With LDA, we obtain for MoVSe4 (#65) a net moment of 0.05 μB/atom.
With PBE, we obtain for Li2FeP2Se6 (#149) a net moment of 0.36 μB/atom.